With GGA-PBEsol, we obtain for orthorhombic Fr$_{2}$Cd$_{2}$BrCl$_{5}$ (space group Amm2, #38) an enthalpy of formation of -1.50 eV/atom.
With HSE06, we obtain for trigonal Nb$_{2}$W$_{3}$C$_{2}$N$_{3}$ (space group P3m1, #156) a theoretical electronic band gap of 0.00 eV.
Calculations on orthorhombic CdPbPAs (space group I2$_{1}$2$_{1}$2$_{1}$, #24) with SCAN+rVV10 yield an enthalpy of formation of 0.04 eV/atom.
Calculations on tetragonal Cr$_{2}$CoAl$_{3}$ (space group P4/mmm, #123) with GGA-PBEsol (remark: not the ground state; without LO-TO splitting) yield a highest phonon wavenumber at q = 0 (without LO–TO splitting) of 380 cm⁻¹.